formula, system, functional, remark, result
amorphous Al2O3 with 7.2 OH per nm², "reaction O-[C2H5]* + MoO2Cl2 → O-MoO2Cl* + [C2H5]Cl at a full inhibitor layer of iodoethane (bound by EtI + H* → C2H5* + HI; 4.5 per nm²), 1.11 nm² cell, gas at 10 Pa", transition-state theory on ωB97M-V//r²SCAN+rVV10, "not checked against measurements; from a constrained structure, not a true saddle; one patch of a glass that a learned potential made; the slab has a lower form; with estimated vibrations", base-10 logarithm of the unimolecular rate constant from the adsorbed state in s⁻¹ at 400 °C -1.0
OH-terminated amorphous SiO2 (4.1 OH nm⁻²), "reaction O-[C2H6ClSi]* + Hf(NMe2)4 → O-Hf(NMe2)3* + [C2H6ClSi]NMe2 (Hf(NMe2)4 = tetrakis(dimethylamido)hafnium) at a full inhibitor layer of dichlorodimethylsilane (bound by SiMe2Cl2 + H* → SiC2H6Cl* + HCl; 2.8 per nm²), 1.45 nm² cell, gas at 10 Pa", transition-state theory on optB88-vdW//r²SCAN+rVV10, not checked against measurements; an unconfirmed saddle; one patch of a glass that a learned potential made; the slab has a lower form; with estimated vibrations, base-10 logarithm of the unimolecular rate constant from the adsorbed state in s⁻¹ at 250 °C -15.8